Simulation summary

HSE predicts that AgCNSe (Pnnm) has a cell volume per atom of 24.2 Å^3/atom.
GGA-PBEsol predicts that cesium potassium antimonide (Fm$\bar{3}$m) (biaxially strained by -1% in the (001) plane) has a cell volume per atom of 38.5 Å^3/atom.
DFT-LDA predicts that ordered Mg$_{0.5}$Zn$_{0.25}$Cd$_{0.25}$Se (Cm) (biaxially strained by +3% in the (010) plane) has a cell volume per atom of 26.1 Å^3/atom.
GGA-PBEsol gives TiZr4 (R-3m) a cell volume per atom of 20.8 Å^3/atom.